Calculations on neutral V_Bi (site 2 of 2) in Bi2FeAlO6 (space group R3, #146) (40-atom host supercell) with DFT-PBE (remark: not the ground state) yield a calculated largest gap near E_F of 0.379 eV and a calculated energy separation between the highest filled and lowest empty states of 0.000 eV.

With DFT (LDA), we obtain for Se_Bi in lithium bismuthide (space group P63/mmc, #194) (substitution level 1/6) (remark: doubtful: the moment doesn't fit the electron count, so bands are partly filled on this k-mesh) a calculated largest gap near E_F of 0.266 eV and a calculated energy separation between the highest filled and lowest empty states of 0.000 eV. Experimentally, undoped Li3Bi (Fm-3m) has a band gap of 0.7 eV (thermal gap).